First-principles data

* Pb2Ti4O9F2 (110) (space group C2/m), outermost layer Pb, subsurface O: r²SCAN theoretical gap at face 2.73 eV
* Ba2SrO3 (102) (space group Fddd), outermost layer a half-occupied layer of Ba2O2, subsurface BaSrO2: r²SCAN theoretical gap at face 2.48 eV
* zirconium dioxide (010) (space group Pca2_1), outermost layer O, subsurface Zr, O and O: r²SCAN theoretical gap at face 3.90 eV
* Ba2HfSnO6 (110) (space group Fm-3m), outermost layer a half-occupied layer of O, subsurface Ba2HfSnO2: r²SCAN theoretical gap at face 3.01 eV